| Crystal | Symmetry | Functional | Near-Fermi-level density of states (DOS, window half-width ≈ 0.2 eV) [states/eV per atom] | avg. Fermi velocity vF [10⁵ m/s] |
|---|---|---|---|---|
| SrZn2P | I-4m2 | r2SCAN+rVV10 | 0.318 | 5.961 |